am-InGaZnO$_{4}$, In atom (bonded to 6 O; 3.52 Å from the defect) at an O vacancy (charge +2; the missing O was bonded to 3 In and 1 Zn; nearest metals In at 2.2 Å, Zn at 2.3 Å, In at 2.4 Å, In at 2.6 Å and Ga at 3.1 Å) by r²SCAN (remark: such values missed their lab check, which had only other elements; a learned potential made the glass) -> quadrupole coupling C_Q of ¹¹⁵In -162 MHz, field-gradient asymmetry η 0.31